First-principles data

| compound | system | functional | remark | result |
|---|---|---|---|---|
| Mo(110), with half a layer of O in threefold hollows (2×1) | one impact of a neutral 50 eV Ar atom, incident along the normal, aimed at a point 0.1 Å from the highest Mo atom, on a line that passes 1.77 Å from O 1.1 Å above the top and 1.78 Å from O 1.1 Å above the top, slab at 0 K | r2SCAN molecular dynamics | one trajectory, not a mean | largest depth attained by Ar along the inward normal from the uppermost host atom (negative above it) -1.23 Å; projectile–Mo d_min over the whole run 1.37 Å; projectile–O d_min over the whole run 1.95 Å; largest recoil energy imparted to any one molybdenum atom of the target 29.49 eV; largest recoil energy imparted to any one oxygen atom of the target 2.13 eV |
| rearranged form of amorphous Si3N4 with NH2 and NH | one impact of a neutral 50 eV Ar atom, incident at 55° from the normal, on a line that passes 1.34 Å from H 2.4 Å below the top and 1.36 Å from N 3.0 Å below the top, slab at 0 K | RPBE molecular dynamics | not checked against measurements; one trajectory, not a mean; a learned potential made the glass | largest depth attained by Ar along the inward normal from the uppermost host atom (negative above it) 2.09 Å; peak recoil energy among slab atoms 6.88 eV |
| bare Ge(100)-p(2×2) surface with asymmetric dimers | one impact of a neutral 25 eV Ar atom, normal incidence, impact parameter 1.00 Å to Ge (1.6 Å below the top) and 1.57 Å to another Ge (3.0 Å below the top), slab at 0 K | r2SCAN molecular dynamics | one trajectory, not a mean | largest depth attained by Ar along the inward normal from the uppermost host atom (negative above it) 1.75 Å; projectile–Ge d_min over the whole run 1.69 Å; largest recoil energy imparted to any one germanium atom of the target 6.21 eV |
| Si(111), with one Cl on each top Si atom | one impact of a neutral 50 eV Ar atom, incident along the normal, aimed at a point 0.1 Å from the highest Si atom, on a line that passes 0.10 Å from Cl 2.1 Å above the top and 0.10 Å from Si at the top, slab at 0 K | r2SCAN molecular dynamics | the slab is thin for this impact; one trajectory, not a mean | largest depth attained by Ar along the inward normal from the uppermost host atom (negative above it) -2.98 Å |